Calculated properties

Formula	Space group	Theory	Remark	Result
orthorhombic Mg3ZnF8	Pmmm, no. 47	SevenNet-l3i5+D3(BJ) (machine-learned potential)	-	G_VRH 45.74 GPa; VRH-averaged elastic modulus E 118.2 GPa
trigonal GaAlN2	P3m1, no. 156	PBEsol	-	G_VRH 112.1 GPa; VRH-averaged elastic modulus E 282.6 GPa; elastic constant C11 362.0 GPa; elastic constant C12 133.4 GPa; elastic constant C13 99.18 GPa
monoclinic PtPdIr2Si4	Pm, no. 6	MACE-MPA-0 (machine-learned potential)	-	G_VRH 83.92 GPa; VRH-averaged elastic modulus E 220.0 GPa
SrZrGaSb	Amm2	SevenNet-0 (machine-learned potential)	doubtful: it relaxed to a cell whose proportions differ from the given one's by over 8%	G_VRH 17.85 GPa; VRH-averaged elastic modulus E 48.51 GPa; polycrystalline Poisson's ratio ν (Hill average) 0.359; longitudinal sound speed in the polycrystalline material 3.848 km s⁻¹; shear sound speed (polycrystalline) 1.804 km s⁻¹; θ_D from elastic constants 199.0 K
orthorhombic SiGe	Imm2, no. 44	PBEsol	-	G_VRH 55.73 GPa; VRH-averaged elastic modulus E 136.0 GPa; polycrystalline Poisson's ratio ν (Hill average) 0.220; Vickers hardness (empirical model) 8.416 GPa; longitudinal sound speed in the polycrystalline material 6.317 km s⁻¹
trigonal NbMoN2	P-3m1, no. 164	PET-OMAD-S (machine-learned potential)	-	G_VRH 201.0 GPa; VRH-averaged elastic modulus E 501.1 GPa; elastic constant C11 513.0 GPa; elastic constant C12 210.0 GPa; elastic constant C13 207.5 GPa; elastic constant C33 719.8 GPa
orthorhombic Ga4P2AsSb	Amm2, no. 38	GFN1-xTB (tight binding)	-	G_VRH 30.97 GPa; VRH-averaged elastic modulus E 79.74 GPa; polycrystalline Poisson's ratio ν (Hill average) 0.287; Vickers hardness (empirical model) 4.676 GPa; longitudinal sound speed in the polycrystalline material 4.759 km s⁻¹; shear sound speed (polycrystalline) 2.599 km s⁻¹
tetragonal Mo2Co	I4/mcm, no. 140	EAM (force field)	-	G_VRH 126.9 GPa; VRH-averaged elastic modulus E 326.1 GPa; elastic constant C11 415.5 GPa; elastic constant C12 192.5 GPa; elastic constant C13 169.6 GPa; elastic constant C33 380.2 GPa